DFT results

crystal  space group  functional  CIELAB lightness L*  a*  b* (CIELAB color)  chroma in the CIE L*a*b* colour space
TiMo₂Cr  F4̄3m, No. 216  r2SCAN  82  0.00  3  3